Relaxed structures from a DFT study of Ca on La's site in LaAlO3 (R-3c)

They can include metastable forms and reference structures, such as a clean host or a free molecule. Learned potentials proposed many of the starting structures, and made any amorphous part.

A periodic cell (Al32CaLa31O96, charge +1, net moment 2 μB), relaxed in HSE06:
160
Lattice="0 0 -13.0697 0 -12.3752 4.3566 -10.7172 6.1876 4.3566" pbc="T T T"
Al -0.001 -6.189 -10.883
O -1.268 -2.297 -9.957
O -1.236 -7.14 -9.793
La -2.691 -4.668 -9.768
La -0.016 -0.008 -9.819
O -6.589 2.148 -9.797
O -0.128 -4.699 -9.729
O -2.805 -0.06 -9.719
Al -2.68 -7.74 -8.708
Al -5.359 -3.087 -8.706
Al -0.008 -3.107 -8.733
Al -2.679 1.548 -8.712
Al -8.032 1.55 -8.711
O -2.558 -6.135 -7.685
O -5.222 -1.493 -7.699
O -7.893 3.132 -7.684
O -1.448 -8.606 -7.557
O -4.121 -8.327 -7.621
La -5.356 -6.18 -7.618
O -6.793 -3.682 -7.61
O -1.449 -3.679 -7.624
La -8.036 -1.546 -7.619
La -2.688 -1.533 -7.624
O -6.812 0.675 -7.555
O -4.128 0.961 -7.624
La -5.358 3.092 -7.624
O -9.521 5.256 -7.649
O -4.111 -3.928 -7.518
O -1.456 0.681 -7.548
Al -8.047 4.627 -6.552
Al -5.352 -9.28 -6.536
Al -0.001 -9.282 -6.534
Al -8.036 -4.633 -6.529
Al -2.664 -4.641 -6.515
Al -5.36 0 -6.535
Al -0.006 0.003 -6.541
O -3.908 -9.963 -5.512
La -7.996 -7.729 -5.458
O -6.577 -5.289 -5.466
O -1.225 -5.332 -5.52
O -9.264 -0.679 -5.516
O -3.904 -0.695 -5.529
O -9.295 3.688 -5.47
O -1.228 -10.246 -5.444
O -5.49 -7.766 -5.389
O -0.138 -7.785 -5.376
La -2.674 -7.745 -5.445
O -3.904 -5.575 -5.419
O -8.186 -3.141 -5.379
La -5.344 -3.084 -5.429
O -6.588 -0.966 -5.446
O -1.221 -0.963 -5.426
La -8.032 1.537 -5.446
O -5.494 1.497 -5.379
O -2.735 -3.144 -5.29
Al -8.038 -1.547 -4.357
Al -5.363 3.088 -4.355
Al -5.342 -6.187 -4.339
Al -2.7 -1.505 -4.334
O -2.548 0.07 -3.351
O -10.62 4.689 -3.372
La -0.003 -9.283 -3.272
O -2.539 -9.233 -3.335
O -6.807 -6.775 -3.268
O -1.444 -6.771 -3.261
La -2.653 -4.652 -3.251
O -10.563 -4.601 -3.326
La -8.046 -4.627 -3.267
O -9.486 -2.135 -3.268
O -4.136 -2.123 -3.269
La -10.716 -0.003 -3.267
O -7.9 0.044 -3.334
O -6.805 2.499 -3.271
La -8.046 4.643 -3.273
O -4.126 -7.068 -3.207
O -5.151 -4.596 -3.24
O -6.811 -2.435 -3.208
La -5.351 0.02 -3.246
O -9.485 2.24 -3.205
O -4.124 2.237 -3.204
O -1.42 -2.344 -3.098
Al -2.686 -7.738 -2.18
Al -5.368 -3.045 -2.172
Al -8.033 1.545 -2.183
Al -2.682 1.538 -2.174
O -9.263 -3.763 -1.156
La -2.677 -10.822 -1.09
O -3.925 -8.689 -1.093
O -6.606 -8.41 -1.146
O -1.245 -8.409 -1.149
O -8.206 -6.23 -1.068
La -5.385 -6.222 -1.076
O -1.187 -4.132 -1.089
O -6.572 -4.05 -1.074
O -3.863 -3.714 -1.08
O -0.214 -1.605 -1.1
La -8.042 -1.546 -1.084
Ca -2.745 -1.431 -1.087
O -9.274 0.594 -1.097
O -3.923 0.608 -1.088
O -6.597 0.869 -1.149
La -10.688 3.091 -1.124
La -5.356 3.089 -1.089
O -0.129 -10.869 -1.03
O -2.85 -6.226 -1.032
O -5.513 -1.59 -1.019
O -8.167 3.049 -1.03
Al -0.003 -9.279 0.001
Al -2.654 -4.692 0.001
Al -8.046 -4.639 -0.005
Al -10.716 -0.001 -0.008
Al -5.35 -0.003 -0.004
O -2.62 -3.036 0.919
O -5.23 -7.694 1.028
O -7.913 -3.051 1.032
O -10.595 1.618 0.991
O -5.236 1.595 1.027
La 0.001 -12.352 1.076
O -1.442 -9.87 1.089
La -2.695 -7.751 1.105
O -6.82 -5.521 1.146
O -9.491 -5.24 1.074
O -4.132 -5.236 1.092
La -5.379 -3.083 1.102
La -0.006 -3.122 1.072
O -6.808 -0.593 1.089
O -1.454 -0.575 1.089
La -8.016 1.552 1.074
La -2.701 1.55 1.069
O -9.477 4.053 1.086
O -1.464 -5.485 1.188
O -9.486 -0.855 1.152
O -4.146 -0.852 1.175
O -6.799 3.775 1.151
Al -5.362 -6.19 2.181
Al -8.039 -1.543 2.178
Al -2.706 -1.509 2.155
Al -10.686 3.046 2.178
O -1.225 -11.489 3.197
O -9.269 -6.872 3.185
O -3.915 -6.872 3.208
O -3.913 -2.518 3.249
O -6.598 -2.229 3.208
O -9.258 2.448 3.21
O -2.813 -9.321 3.327
La 0.001 -9.277 3.262
O -6.595 -7.139 3.268
O -5.49 -4.69 3.35
La -8.038 -4.641 3.268
O -9.281 -2.487 3.268
La -10.69 -0.047 3.268
O -8.17 -0.033 3.327
La -5.366 0.001 3.269
Al -0.039 -12.344 4.35
Al -8.034 -7.733 4.355
O -7.885 -6.137 5.39
O -10.593 -1.494 5.384
O -9.491 0.959 5.439
O -9.478 -3.955 5.503
O -9.282 -5.614 7.611

A periodic cell (Al32CaLa31O96, net moment 1 μB), relaxed in HSE06:
160
Lattice="0 0 -13.0697 0 -12.3752 4.3566 -10.7172 6.1876 4.3566" pbc="T T T"
O -1.44 -0.578 -11.965
Al -0.001 -6.19 -10.886
O -1.23 -7.147 -9.794
O -3.914 -2.508 -9.795
O -1.238 -2.211 -9.848
La -0.016 -0.009 -9.805
O -0.158 -4.677 -9.746
O -2.832 -0.044 -9.737
Al -2.678 -7.738 -8.708
Al -5.357 -3.085 -8.704
Al -0.002 -3.093 -8.714
Al -2.68 1.547 -8.713
Al -8.037 1.551 -8.706
O -2.538 -6.142 -7.68
O -5.214 -1.496 -7.687
O -7.864 3.123 -7.671
O -9.518 5.237 -7.657
O -1.446 -8.621 -7.565
O -4.122 -8.32 -7.619
La -5.351 -6.176 -7.62
La -0.004 -6.189 -7.622
O -6.797 -3.679 -7.615
O -1.443 -3.675 -7.607
La -8.033 -1.542 -7.619
La -2.685 -1.538 -7.631
O -6.809 0.663 -7.565
O -1.447 0.658 -7.565
O -9.489 0.96 -7.619
O -4.123 0.963 -7.617
O -4.113 -3.939 -7.522
Al -5.351 -9.282 -6.535
Al -0.001 -9.283 -6.531
Al -2.663 -4.644 -6.512
Al -5.359 -0.001 -6.532
Al -8.043 4.625 -6.549
O -3.911 -9.946 -5.498
La -8 -7.732 -5.451
O -6.59 -5.304 -5.495
O -1.217 -5.326 -5.517
O -9.266 -0.659 -5.497
O -3.907 -0.685 -5.517
O -9.282 3.683 -5.46
O -1.232 -10.246 -5.443
O -5.502 -7.77 -5.39
O -0.152 -7.779 -5.381
La -2.673 -7.74 -5.444
O -3.907 -5.591 -5.435
O -8.192 -3.138 -5.386
La -5.348 -3.092 -5.423
O -6.592 -0.965 -5.447
O -1.221 -0.969 -5.425
La -8.03 1.54 -5.444
O -5.507 1.503 -5.384
O -2.75 -3.147 -5.292
Al -5.355 -6.184 -4.351
Al -0.004 -6.186 -4.357
Al -8.035 -1.545 -4.352
Al -5.36 3.092 -4.353
Al -2.699 -1.509 -4.328
O -2.535 0.075 -3.361
La -5.357 -9.279 -3.263
La 0 -9.278 -3.269
O -2.524 -9.236 -3.327
O -6.814 -6.779 -3.273
O -1.449 -6.767 -3.257
O -10.548 -4.608 -3.313
La -8.031 -4.625 -3.263
O -5.211 -4.6 -3.317
O -9.484 -2.133 -3.264
O -4.135 -2.13 -3.275
O -7.883 0.039 -3.319
O -6.806 2.507 -3.266
O -10.562 4.678 -3.319
O -4.128 -7.064 -3.207
La -2.701 -4.639 -3.212
O -6.809 -2.435 -3.21
La -5.343 0.003 -3.237
O -9.485 2.212 -3.215
O -4.128 2.221 -3.206
O -1.423 -2.348 -3.1
Al -2.681 -7.735 -2.174
Al -5.343 -3.083 -2.165
Al -8.032 1.545 -2.18
Al -2.681 1.525 -2.168
Al -10.714 6.187 -2.174
La -2.677 -10.827 -1.085
O -3.919 -8.697 -1.095
O -6.597 -8.392 -1.136
O -1.236 -8.403 -1.14
O -8.224 -6.225 -1.073
La -5.356 -6.189 -1.079
O -6.597 -4.058 -1.09
O -1.208 -4.106 -1.087
O -3.911 -3.762 -1.141
O -9.269 -3.747 -1.138
La -8.034 -1.55 -1.086
O -0.225 -1.598 -1.098
O -9.269 0.593 -1.087
O -3.913 0.582 -1.089
O -6.59 0.888 -1.137
La -10.696 3.085 -1.117
La -5.349 3.089 -1.089
O -0.148 -10.867 -1.034
O -2.842 -6.235 -1.022
O -5.53 -1.589 -1.025
Ca -2.79 -1.557 -1.014
O -8.184 3.058 -1.038
Al 0 -9.283 0.003
Al -8.045 -4.637 -0.005
Al -2.683 -4.627 0
Al -5.344 -0.006 -0.003
O -5.208 -7.693 1.033
O -7.889 -3.052 1.036
O -2.529 -3.064 1.047
O -10.586 1.611 1.011
O -5.21 1.588 1.035
La -0.007 -12.358 1.083
O -1.44 -9.866 1.095
La -8.038 -7.728 1.086
La -2.686 -7.736 1.096
O -6.814 -5.531 1.136
O -9.483 -5.231 1.087
O -4.132 -5.227 1.097
La -5.35 -3.079 1.081
La -0.05 -3.12 1.104
O -9.49 -0.87 1.149
O -6.807 -0.583 1.094
La -2.694 1.532 1.072
La -8.023 1.551 1.08
O -6.798 3.759 1.14
O -9.477 4.051 1.095
O -1.456 -5.529 1.157
O -4.139 -0.882 1.162
Al -5.358 -6.189 2.181
Al -8.037 -1.542 2.179
Al -2.683 -1.547 2.163
Al -10.694 3.05 2.186
O -1.217 -11.468 3.212
O -3.909 -6.856 3.213
O -9.263 -6.846 3.213
O -6.594 -2.212 3.216
O -9.27 2.459 3.229
O -2.829 -9.322 3.328
O -6.59 -7.143 3.264
O -5.499 -4.684 3.343
La -8.031 -4.64 3.268
La -2.685 -4.646 3.267
O -9.276 -2.499 3.266
La -10.714 -0.031 3.28
O -8.192 -0.029 3.324
La -5.356 -0.005 3.266
O -6.595 2.141 3.264
Al -0.037 -12.346 4.356
Al -8.035 -7.731 4.358
O -7.874 -6.146 5.391
O -10.564 -1.508 5.395
O -9.477 -3.975 5.495
Al -8.037 -4.641 6.535
O -9.284 -5.619 7.61
La -10.716 -3.093 7.621

A periodic cell (Al32CaLa31O96, charge -1), relaxed in HSE06:
160
Lattice="0 0 -13.0697 0 -12.3752 4.3566 -10.7172 6.1876 4.3566" pbc="T T T"
O -1.421 -0.603 -11.958
O -1.244 -7.125 -9.801
O -0.187 -4.644 -9.797
O -3.924 -2.482 -9.797
O -1.246 -2.161 -9.801
O -2.864 -0.003 -9.793
La -0.006 -0.002 -9.811
Al 0 -3.093 -8.716
Al -2.679 1.548 -8.716
O -1.437 -8.671 -7.621
O -2.493 -6.187 -7.624
La -0.002 -6.184 -7.624
O -4.115 -4.027 -7.62
O -1.433 -3.704 -7.624
La -8.036 -1.546 -7.624
O -5.176 -1.543 -7.627
La -2.68 -1.546 -7.624
O -6.797 0.615 -7.617
O -1.434 0.617 -7.62
O -4.115 0.94 -7.624
O -7.846 3.097 -7.627
La -5.358 3.094 -7.624
O -9.47 5.254 -7.623
Al -0.004 -9.283 -6.537
Al -2.679 -4.64 -6.532
Al -5.359 0.001 -6.532
Al 0 0.001 -6.532
Al -8.04 4.64 -6.536
O -1.243 -5.254 -5.451
O -1.247 -0.936 -5.451
O -3.924 -0.615 -5.454
O -1.243 -10.218 -5.444
O -3.925 -9.893 -5.448
O -5.546 -7.736 -5.442
La -2.68 -7.734 -5.446
O -0.19 -7.736 -5.442
O -3.925 -5.578 -5.446
O -6.603 -5.252 -5.448
O -8.225 -3.094 -5.443
La -5.353 -3.09 -5.437
O -2.863 -3.095 -5.447
La -0.006 -3.09 -5.437
O -6.604 -0.939 -5.447
O -9.281 -0.609 -5.449
La -8.037 1.548 -5.446
O -5.545 1.547 -5.442
La -2.679 1.541 -5.437
O -9.282 3.704 -5.445
Al -5.357 -6.186 -4.355
Al -0.004 -6.184 -4.355
Al -8.034 -1.544 -4.355
Al -5.359 3.093 -4.355
Al -2.679 -1.546 -4.337
O -2.493 -9.275 -3.274
La -0.002 -9.282 -3.267
O -4.117 -7.125 -3.264
O -6.794 -6.795 -3.267
O -1.437 -6.791 -3.266
O -10.527 -4.638 -3.271
La -8.038 -4.64 -3.267
O -5.173 -4.641 -3.268
O -6.795 -2.484 -3.264
O -1.422 -2.484 -3.287
O -9.474 -2.153 -3.267
O -4.126 -2.164 -3.29
O -7.848 0.003 -3.27
O -2.496 0.018 -3.294
O -9.471 2.159 -3.267
O -4.117 2.163 -3.26
O -6.797 2.491 -3.268
O -10.531 4.644 -3.271
La -8.04 4.642 -3.267
La -2.68 -4.608 -3.243
La -5.332 -0.014 -3.243
La -0.027 -0.014 -3.243
Al -2.68 -7.731 -2.179
Al -5.338 -3.084 -2.17
Al -0.019 -3.079 -2.17
Al -8.036 1.546 -2.179
Al -2.682 1.524 -2.17
O -0.187 -10.828 -1.087
O -3.923 -8.673 -1.088
O -6.603 -8.346 -1.093
O -1.244 -8.347 -1.094
O -8.226 -6.189 -1.086
La -5.354 -6.18 -1.089
O -2.868 -6.189 -1.085
La -0.001 -6.185 -1.089
O -1.232 -4.054 -1.089
O -6.602 -4.033 -1.089
O -9.283 -3.706 -1.091
O -3.921 -3.7 -1.092
La -8.036 -1.546 -1.089
O -5.572 -1.549 -1.085
Ca -2.679 -1.547 -1.089
O -0.194 -1.548 -1.086
O -9.283 0.609 -1.09
O -3.92 0.603 -1.089
O -6.602 0.937 -1.092
O -8.226 3.091 -1.085
La -5.354 3.087 -1.089
Al -0.001 -9.285 0.002
Al -8.035 -4.638 0.001
Al -2.682 -4.617 -0.008
Al -5.337 -0.009 -0.008
Al -0.019 -0.013 -0.008
Al -8.04 4.643 0.001
O -1.438 -9.886 1.089
O -5.173 -7.731 1.086
La -2.68 -7.733 1.089
O -6.797 -5.578 1.093
O -1.438 -5.576 1.093
O -4.117 -5.251 1.086
O -9.471 -5.247 1.092
O -7.847 -3.09 1.085
La -5.332 -3.077 1.065
O -2.496 -3.105 1.109
La -0.028 -3.077 1.065
O -9.474 -0.935 1.093
O -4.126 -0.923 1.116
O -6.795 -0.604 1.089
La -8.038 1.549 1.089
La -2.68 1.517 1.065
O -10.527 1.551 1.086
O -5.173 1.554 1.083
O -6.794 3.708 1.093
O -9.47 4.034 1.092
Al -5.359 -6.185 2.177
Al -0.001 -6.182 2.176
Al -8.034 -1.548 2.176
Al -2.679 -1.546 2.159
Al -5.357 3.094 2.177
O -1.231 -11.418 3.264
O -2.868 -9.283 3.271
La -0.001 -9.283 3.268
O -6.603 -7.126 3.268
O -9.281 -6.801 3.263
O -3.923 -6.799 3.263
La -8.037 -4.641 3.268
O -5.545 -4.644 3.272
La -2.679 -4.633 3.258
O -9.281 -2.487 3.267
O -6.604 -2.158 3.266
O -8.225 -0.003 3.272
La -5.353 -0.003 3.259
O -6.603 2.155 3.267
O -9.281 2.483 3.264
La -8.046 4.641 3.268
Al -2.68 -7.736 4.358
Al -5.359 -3.093 4.354
Al -8.041 1.55 4.358
O -4.117 -8.337 5.446
O -7.846 -6.184 5.442
La -5.358 -6.185 5.446
O -6.796 -3.702 5.443
O -10.529 -1.543 5.442
O -9.476 0.943 5.445
O -9.476 -4.03 5.45
Al -8.041 -4.641 6.534
O -9.281 -5.58 7.624

A periodic cell (Al32CaLa31O96, charge +1, net moment 2 μB), relaxed in DD-r2SCAN (22.6% exact exchange):
160
Lattice="0 0 -13.0462 0 -12.3347 4.3487 -10.6821 6.1673 4.3487" pbc="T T T"
O -1.421 -0.611 -11.955
Al 0.001 -6.176 -10.864
O -1.28 -2.291 -9.893
O -1.25 -7.087 -9.776
La -2.685 -4.644 -9.759
La -0.026 -0.013 -9.785
O -6.592 2.18 -9.782
O -0.104 -4.671 -9.733
O -2.771 -0.052 -9.72
Al -0.03 -12.289 -8.682
Al -2.667 -7.72 -8.692
Al -5.341 -3.082 -8.693
Al -0.008 -3.096 -8.71
Al -8.01 1.55 -8.694
Al -2.67 1.538 -8.697
O -2.572 -6.131 -7.657
O -5.228 -1.506 -7.667
O -9.467 5.246 -7.66
O -1.419 -8.562 -7.556
La -5.334 -6.164 -7.61
O -6.749 -3.71 -7.599
O -1.419 -3.712 -7.611
La -8.007 -1.543 -7.608
La -2.675 -1.537 -7.611
O -6.766 0.686 -7.561
O -1.424 0.69 -7.555
O -4.092 0.918 -7.611
O -7.885 3.107 -7.65
La -5.336 3.074 -7.611
O -4.077 -3.912 -7.54
Al -0.001 -9.251 -6.521
Al -8.008 -4.619 -6.517
Al -2.658 -4.626 -6.512
Al -5.34 -0.003 -6.524
Al -0.003 0 -6.528
Al -8.023 4.604 -6.541
O -3.921 -9.951 -5.488
La -7.952 -7.702 -5.451
O -1.245 -5.33 -5.488
O -9.258 -0.695 -5.49
O -3.912 -0.711 -5.502
O -9.285 3.711 -5.458
O -1.248 -10.177 -5.435
O -5.445 -7.73 -5.399
La -2.666 -7.719 -5.436
O -0.111 -7.749 -5.383
O -3.913 -5.522 -5.415
O -6.574 -5.285 -5.436
O -8.132 -3.118 -5.388
La -5.318 -3.068 -5.436
O -6.587 -0.924 -5.438
O -1.234 -0.922 -5.416
La -8.007 1.532 -5.436
O -5.447 1.503 -5.385
La -2.674 1.542 -5.437
O -2.719 -3.122 -5.33
Al -8.012 -1.541 -4.352
Al -5.318 -6.169 -4.332
Al -2.673 -1.518 -4.311
Al -5.344 3.077 -4.345
La -0.003 -9.256 -3.265
O -2.553 -9.217 -3.312
O -6.762 -6.791 -3.262
O -1.416 -6.786 -3.255
O -10.556 -4.593 -3.305
La -8.018 -4.616 -3.262
La -2.618 -4.618 -3.279
O -9.432 -2.166 -3.262
O -4.102 -2.159 -3.266
La -10.68 -0.006 -3.262
O -7.9 0.031 -3.317
La -5.322 0.014 -3.252
O -2.579 0.068 -3.342
O -6.758 2.451 -3.261
La -8.02 4.62 -3.263
O -10.599 4.658 -3.334
O -4.091 -7.037 -3.223
O -5.151 -4.598 -3.212
O -6.769 -2.407 -3.219
O -9.429 2.245 -3.215
O -4.086 2.253 -3.21
O -1.401 -2.313 -3.09
Al -2.68 -7.707 -2.179
Al -5.367 -3.036 -2.19
Al -8.006 1.533 -2.18
Al -2.672 1.525 -2.173
O -3.934 -8.62 -1.09
O -6.607 -8.401 -1.125
O -1.267 -8.389 -1.124
O -8.16 -6.201 -1.088
La -5.378 -6.216 -1.073
O -2.828 -6.178 -1.05
O -1.209 -4.076 -1.088
O -6.579 -4.003 -1.081
O -9.259 -3.768 -1.136
O -3.901 -3.77 -1.119
O -0.126 -1.591 -1.054
La -8.018 -1.541 -1.08
Ca -2.743 -1.419 -1.089
O -9.262 0.622 -1.097
O -3.929 0.637 -1.088
O -6.593 0.828 -1.139
La -10.661 3.086 -1.113
La -5.338 3.077 -1.088
O -0.106 -10.821 -1.044
O -5.429 -1.601 -1.022
O -8.113 3.044 -1.04
Al -0.002 -9.247 0.002
Al -2.633 -4.663 0.017
Al -8.02 -4.626 -0.007
Al -10.676 -0.006 -0.008
Al -5.327 -0.008 -0.002
O -2.64 -3.027 0.913
O -5.238 -7.679 1.04
O -7.911 -3.058 1.048
O -10.574 1.589 1.009
O -5.25 1.581 1.035
La -0.003 -12.314 1.059
O -1.409 -9.879 1.093
La -2.683 -7.73 1.099
O -6.774 -5.492 1.121
O -9.437 -5.262 1.075
O -4.096 -5.249 1.087
La -5.359 -3.071 1.115
La -0.034 -3.127 1.104
O -9.432 -0.845 1.13
O -6.765 -0.636 1.081
La -7.988 1.542 1.075
La -2.693 1.532 1.077
O -6.755 3.779 1.133
O -9.43 4.006 1.087
O -1.431 -5.467 1.165
O -4.112 -0.817 1.167
Al -2.691 -1.529 2.136
Al -5.345 -6.172 2.173
Al -8.016 -1.539 2.172
Al -10.67 3.032 2.156
O -1.242 -11.52 3.195
O -9.258 -6.862 3.203
O -3.922 -6.872 3.213
O -3.927 -2.477 3.24
O -6.6 -2.236 3.218
O -9.261 2.444 3.225
O -2.762 -9.296 3.312
O -6.594 -7.082 3.261
O -5.453 -4.666 3.319
La -8.012 -4.626 3.261
O -9.272 -2.443 3.261
La -10.662 -0.037 3.261
O -8.127 -0.014 3.297
La -5.341 0.002 3.262
Al -8.007 -7.709 4.349
O -4.086 -8.341 5.435
O -7.881 -6.131 5.401
O -10.578 -1.506 5.392
O -9.44 0.917 5.428
O -9.421 -3.929 5.475
Al -5.335 -9.252 6.518
O -9.268 -5.555 7.604
La -10.681 -3.078 7.602

A periodic cell (Al32CaLa31O96, net moment 1 μB), relaxed in DD-r2SCAN (22.6% exact exchange):
160
Lattice="0 0 -13.0462 0 -12.3347 4.3487 -10.6821 6.1673 4.3487" pbc="T T T"
O -1.407 -0.606 -11.927
Al -0.003 -6.175 -10.863
Al -5.333 3.08 -10.872
O -1.263 -2.231 -9.811
La -0.022 -0.01 -9.775
O -0.132 -4.658 -9.736
O -2.802 -0.039 -9.726
Al -0.029 -12.29 -8.674
Al -2.668 -7.719 -8.69
Al -5.342 -3.078 -8.69
Al -0.004 -3.086 -8.691
Al -2.673 1.54 -8.695
Al -8.014 1.551 -8.688
O -2.552 -6.135 -7.652
O -5.219 -1.505 -7.656
O -9.461 5.233 -7.665
O -1.416 -8.574 -7.565
O -4.085 -8.332 -7.6
La -5.332 -6.16 -7.61
La -0.003 -6.171 -7.603
O -6.752 -3.704 -7.597
O -1.414 -3.704 -7.588
La -8.008 -1.541 -7.606
La -2.678 -1.54 -7.605
O -6.76 0.677 -7.572
O -1.417 0.677 -7.566
O -9.433 0.921 -7.598
O -4.086 0.924 -7.594
O -7.86 3.102 -7.64
La -5.336 3.082 -7.602
O -4.078 -3.922 -7.544
Al -0.002 -9.252 -6.516
Al -2.66 -4.628 -6.502
Al -5.342 -0.004 -6.518
Al -8.016 4.607 -6.534
O -3.927 -9.939 -5.47
O -6.593 -5.311 -5.47
O -1.245 -5.323 -5.479
O -9.265 -0.683 -5.47
O -3.922 -0.704 -5.482
O -9.279 3.704 -5.453
O -1.254 -10.181 -5.439
La -7.955 -7.701 -5.445
O -5.457 -7.738 -5.39
La -2.668 -7.712 -5.431
O -0.132 -7.746 -5.382
O -3.921 -5.541 -5.433
O -8.141 -3.12 -5.387
La -5.329 -3.079 -5.42
O -6.598 -0.925 -5.442
O -1.242 -0.932 -5.423
La -8.005 1.534 -5.43
O -5.467 1.507 -5.385
La -2.676 1.538 -5.428
O -2.745 -3.126 -5.324
Al -5.333 -6.162 -4.342
Al -0.005 -6.17 -4.347
Al -8.01 -1.541 -4.343
Al -2.673 -1.523 -4.304
Al -5.343 3.083 -4.343
La -0.002 -9.251 -3.261
O -2.542 -9.215 -3.31
O -6.767 -6.792 -3.261
O -10.538 -4.595 -3.296
La -7.997 -4.61 -3.258
O -5.218 -4.593 -3.301
O -4.094 -2.16 -3.253
O -7.883 0.032 -3.303
O -2.561 0.071 -3.348
O -6.76 2.465 -3.251
La -8.012 4.626 -3.263
O -10.556 4.654 -3.301
O -4.091 -7.023 -3.216
O -1.419 -6.78 -3.242
La -2.682 -4.604 -3.218
O -6.76 -2.406 -3.22
O -9.429 -2.161 -3.25
La -5.322 -0.004 -3.238
O -9.429 2.225 -3.222
O -4.089 2.239 -3.213
O -1.4 -2.322 -3.104
Al -2.673 -7.708 -2.17
Al -5.329 -3.077 -2.162
Al -8.009 1.539 -2.173
Al -2.673 1.512 -2.165
Al -10.681 6.165 -2.17
O -3.931 -8.634 -1.097
O -6.602 -8.384 -1.114
O -1.258 -8.398 -1.119
O -8.18 -6.198 -1.086
La -5.336 -6.167 -1.079
La -0.006 -6.192 -1.075
O -6.602 -4.012 -1.096
O -1.228 -4.05 -1.085
O -9.267 -3.756 -1.117
O -3.927 -3.773 -1.121
La -8.009 -1.544 -1.082
O -9.266 0.62 -1.092
O -3.929 0.612 -1.094
O -6.597 0.861 -1.117
La -10.674 3.079 -1.099
La -5.333 3.077 -1.088
O -0.123 -10.827 -1.038
O -2.805 -6.206 -1.029
O -5.484 -1.579 -1.032
Ca -2.814 -1.557 -1.05
O -0.141 -1.584 -1.045
O -8.139 3.053 -1.04
Al 0 -9.253 0.005
Al -8.02 -4.625 -0.005
Al -2.674 -4.61 0.001
Al -5.329 -0.008 -0.002
O -5.215 -7.676 1.043
O -7.885 -3.055 1.049
O -10.562 1.583 1.03
O -5.22 1.573 1.044
La -0.011 -12.318 1.069
O -1.407 -9.873 1.106
La -2.676 -7.714 1.094
O -6.768 -5.499 1.113
O -1.425 -5.49 1.141
O -9.43 -5.25 1.092
O -4.093 -5.246 1.102
La -5.329 -3.072 1.08
O -2.547 -3.059 1.055
La -0.053 -3.125 1.126
O -9.433 -0.857 1.127
O -4.101 -0.856 1.143
O -6.762 -0.618 1.099
La -7.996 1.541 1.081
La -2.688 1.517 1.076
O -6.751 3.768 1.124
O -9.429 4.008 1.104
Al -5.343 -6.171 2.175
Al -8.014 -1.539 2.175
Al -2.675 -1.543 2.157
Al -10.679 3.036 2.163
O -1.237 -11.498 3.214
O -3.923 -6.861 3.225
O -9.26 -6.847 3.224
O -6.603 -2.219 3.233
O -9.276 2.455 3.249
O -2.784 -9.3 3.319
La 0 -9.249 3.258
O -6.595 -7.088 3.253
O -1.252 -7.095 3.264
O -5.465 -4.661 3.317
La -8.007 -4.624 3.26
La -2.682 -4.63 3.266
O -9.271 -2.457 3.256
O -3.931 -2.467 3.26
O -8.153 -0.011 3.301
La -5.34 -0.005 3.264
O -6.603 2.171 3.252
Al -8.011 -7.707 4.351
O -7.876 -6.135 5.393
O -10.556 -1.512 5.397
O -9.421 -3.94 5.471
Al -8.011 -4.627 6.525
O -9.275 -5.563 7.597
